Simulation summary

| crystal | case | theory | remark | share of the conduction band edge on Tl [%] | spin splitting of the conduction band edge (minority minus majority) [eV] |
|---|---|---|---|---|---|
| Tl-doped 4H-SiC (P6₃mc, 1.56% of C sites substituted, 7.6×10²⁰ cm⁻³) | charge-neutral periodic doping, hexagonal site bonded to 4 silicon atoms, cell fixed to the undoped r2SCAN lattice, dopant site symmetry 3m, no spin-orbit interaction | TASK on r2SCAN geometries | not checked against measurements; another form is close in energy, and other methods may prefer it | 2.9 | 0.014 |